Calculated properties

crystal	case	method	remark	result
clean β-Si3N4(0001) surface	Ta atom (bonded to 5 N, and to N of the surface) of intact adsorbed Ta(NMe2)5, coverage = 0.67/nm2	PBEsol ΔSCF on r²SCAN+rVV10 geometries	its lab check passed, but had no case like this; the surface is metastable, as it has a lower form; its calibration, in a metal, may not carry over; at best metastable, as a reacted form is lower; less sure, as electrons probably drifted into a level that the hole pulls down; less sure for a transition metal in a compound	binding energy Eb of the tantalum 4f7/2 level with respect to the vacuum level of the surface without adsorbates (calibrated to one measured line) 30.90 eV
clean Ta(110)	surface Ta atom (bonded to H and 10 Ta; level with the adsorbate-free surface's top heavy atom; one of 2 alike) beside reacted AlMe2(OiPr) (split into C5H12AlO (on Ta) and H (on Ta)), coverage = 0.81/nm2	PBEsol ΔSCF on r²SCAN+rVV10 geometries	its lab check passed, but had no case like this; other products may be lower	Ta 4f7/2 core-level binding energy (CLBE, Fermi-level reference, aligned to one measured peak) 21.87 eV; Ta 4f7/2 core-level shift with respect to the substrate line 0.30 eV
bare θ-TaN(0001), ending in Ta	surface Ta atom (bonded to 3 N, and to N of the adsorbate; 0.1 Å above the adsorbate-free surface's top heavy atom) beside reacted SiMe2(NMe2)2 (split into C4H12NSi (on Ta) and C2H6N (on Ta)), coverage 1.12 per nm²	RPBE ΔSCF on r²SCAN+rVV10 geometries	its lab check passed, but had no case like this; the surface is metastable, as it has a lower form; its calibration, in a metal, may not carry over; other products may be lower	Ta 4f7/2 core-level binding energy (CLBE, Fermi-level reference, aligned to one measured peak) 22.68 eV
bare monoclinic ZrO2(-111)	Ta atom (bonded to 5 N, and to O of the surface) of intact adsorbed Ta(NMe2)5, coverage 0.75 per nm²	r²SCAN ΔSCF on r²SCAN+rVV10 geometries	its lab check passed, but had no case like this; partly dissociated, with a bond stretched by over 18%; its calibration, in a metal, may not carry over; less sure for a transition metal in a compound	binding energy Eb of the tantalum 4f7/2 level with respect to the vacuum level of the surface without adsorbates (calibrated to one measured line) 30.22 eV